transition-state theory on r²SCAN+rVV10 (no better than guessing on published processes) run on bare W(110) versus amorphous Si2N2O with 1.7 NH2, 3.4 OH and 3.4 NH per nm², initial uptake of tetrakis(dimethylamido)hafnium after the inhibitor aniline (100 Pa; a full layer wherever it stays), P_prec = 10 Pa (remark: this method missed its lab check on sticking probabilities; first steps on ideal surfaces, not a film's selectivity; one patch of a glass that a learned potential made; the limits are for a further step that takes 1 s or no time; the slab has a lower form; this approach missed its lab check on selectivity; uptake on W(110) is rough) finished: minimum log10 ratio of the uptake rate on W(110) to that on Si2N2O at 350 °C = -4.0, upper limit of the log10 uptake-rate ratio W(110)/Si2N2O at 350 °C = -3